| Crystal | Case | Functional | Breaking C-O bond distance at the TS [Å] | ν_imag of the transition state (magnitude, slab frozen) [cm⁻¹] | net atomic Bader charges summed over the adsorbate in the transition state [e] | ΔZPE‡ (forward) [eV] |
|---|---|---|---|---|---|---|
| decomposition HCOOH* → HCO* + OH* at 1.2 PhEt nm⁻² precoverage on Mo(321) | 1.67 nm² cell, PhEt: ethylbenzene | rev-vdW-DF2 | 1.88 | 346 | -1.20 | -0.07 |